First-principles data

* Si-site C complexed with F in the vicinity of the interface between SiO₂ and basal-plane 4H-SiC, 5.8 Å deep in 4H-SiC, interface 1, Si-face (0001) 4H-SiC/SiO₂: r2SCAN (remark: one site in one model; the same calculation in HSE06 missed its lab check) (+1/-1) charge transition level above the VBM of 4H-SiC 1.38 eV